{"formula": "β-AgBiSe2", "xc": "HSE06+BSE", "median optical transition energy [eV]": 2.694}
{"formula": "Zr2PtS6", "sg": "P-31m, No. 162", "case": "under biaxial strain of -1% in the (0001) plane", "xc": "rev-vdW-DF2", "median optical transition energy [eV]": 2.914, "ΔE vs. the undeformed cell [meV atom⁻¹]": 1.811, "mean in-plane normal stress in the tension-positive convention [GPa]": -1.265}